First-principles data

PET-MAD-S 1.6 (machine-learned potential) gives tetragonal W₂CdBaO₈ in I4̄, no. 82 an average volume per atom of 14.5 A^3/atom. PBEsol predicts that monoclinic ordered PbSe₀.₆Te₀.₄ in C2/m, no. 12 ((0001) biaxial strain, ε = -1.6%) has a strain energy Es of 3.374 meV per atom and a direction-averaged in-plane stress σip (positive for tension) of -1.126 GPa.